Simulation summary

DFT-PBEsol predicts that cadmium incorporated on the copper sublattice (Cd_Cu) (next to 8 Al and 3 Co) in trigonal CoNiCu₂Al₆ (P3m1, #156) (site fraction 1/6) has a unit cell dimension a of 4.077 Å, a lattice constant c of 9.884 Å, an average of the 11 shortest interatomic distances from the doping site of 2.697 Å and a relative variation of the volume per atom of 2.488 %.
PBE+D3 predicts that mercury incorporated on the zinc sublattice (Hg_Zn) in monoclinic Zn₂Al₅ (C2/m, #12) (site fraction 1/10) (remark: doubtful: it includes the strain energy of another functional's geometry) has an energy of substitution of 0.50 eV.
PW91 predicts that orthorhombic TiNiSi₂ (001) (Pmmn, #59) (9.7 Å thick) has a density of states within about 0.2 eV of the Fermi energy of 0.673 states/eV per atom.
DFT (r2SCAN) predicts that wurtzite InSb (112̄0) (9.2 Å thick) has a surface energy σ of 0.38 J/m².
DFT (LDA) predicts that monoclinic GeSi₂N₄ (010) (P2₁/m, #11) (5.9 Å thick) has a VBM depth below vacuum of 6.56 eV.
PET-OMat-S (machine-learned potential) gives Pt3SiGe (Cmcm) a polycrystalline shear modulus in the Voigt-Reuss-Hill approximation of 53.48 GPa, a Young's modulus (Voigt–Reuss–Hill average) of 145.8 GPa, a largest normal-mode wavenumber at the simulation cell's Brillouin-zone center of 357.6 cm-1, an excess enthalpy over a mechanical mixture of Cmcm Pt₃Ge₂ and Cmcm Pt₃Si₂ of -13.52 meV per atom, a νH of 0.363 and a longitudinal sound speed in the polycrystalline material of 4.167 km s⁻¹.
DFT-PBEsol gives tetragonal CuAlTe₂ (110) (I4̄2d, #122) (4.2 Å thick) a mean distance to the closest neighbouring atom of 2.542 Å, a vertical distance between the film's topmost and bottommost nuclei of 3.052 Å and a shortest interatomic distance of 2.489 Å.
DFT-PBEsol predicts that a neutral vacancy on the oxygen sublattice (V_O) (next to 2 Sc) in orthorhombic La₂YScO₆ (Amm2, #38) (periodic cell with 30 atoms) has a mean outward NN displacement Δr around the defect of 0.000 Å and a maximum atomic displacement in the host lattice of 0.104 Å.